DFT (PBE) predicts that an ultrathin sheet of O$_4$TiV has a work function Φ of 6.29 eV.